Cu (Fm-3m), brittle cleavage along a (100) sheet of S solutes occupying Cu lattice sites, S areal density 3.92 nm⁻², i.e. 1 per 4 in-plane primitive cells, uncharged cell, interlayer spacing 1.79 Å at the cut
functional: DFT (r2SCAN)
remark: this method missed its lab check
change in relaxed work of separation per S atom (bulk-to-surface segregation energy, negative if embrittling): -1.45 eV
change in relaxed work of separation ΔW_sep/W_sep,0 relative to the pure crystal: -26.2 %